r2SCAN+rVV10 predicts that Cr2SeSBr2 (space group Pmm2) has an in-plane hole effective mass of 0.44 m0, a density-of-states mass m$_{d}$* for holes of 1.3 m0, an effective density of states in the valence band at 300 K of 3.6e+19 per cm³, an E(VB) − E(VB−1) in the spin channel of the valence-band maximum of 0.18 eV and a separation of the valence-band edges of the two spin channels of 0.17 eV. r2SCAN+U+rVV10 gives WCdF$_{6}$ (space group C2/m, no. 12) an in-plane hole effective mass of 10 m0, a density-of-states mass m$_{d}$* for holes of 5.8 m0, an effective density of states in the valence band at 300 K of 3.5e+20 per cm³ and an E(VB) − E(VB−1) in the spin channel of the valence-band maximum of 0.25 eV. r2SCAN+rVV10 predicts that C$_{18}$H$_{18}$Eu$_{2}$N$_{2}$O$_{22}$ (space group P$\bar{1}$, no. 2) has an in-plane hole effective mass of 6.1 m0, a density-of-states mass m$_{d}$* for holes of 5.2 m0, an effective density of states in the valence band at 300 K of 3e+20 per cm³, an E(VB) − E(VB−1) in the spin channel of the valence-band maximum of 0.05 eV and a separation of the valence-band edges of the two spin channels of 0.13 eV. r2SCAN+rVV10 predicts that C4H6CuO5 (space group Pmn21) has an in-plane hole effective mass of 13 m0, a density-of-states mass m$_{d}$* for holes of 11 m0, an effective density of states in the valence band at 300 K of 8.6e+20 per cm³, an E(VB) − E(VB−1) in the spin channel of the valence-band maximum of 0.00 eV and a separation of the valence-band edges of the two spin channels of 0.05 eV. r2SCAN+U+rVV10 gives VTlBr$_{4}$ (space group C2/m, no. 12) an in-plane hole effective mass of 1.9 m0, a density-of-states mass m$_{d}$* for holes of 4.7 m0, an effective density of states in the valence band at 300 K of 2.5e+20 per cm³, an E(VB) − E(VB−1) in the spin channel of the valence-band maximum of 0.36 eV and a separation of the valence-band edges of the two spin channels of 0.29 eV.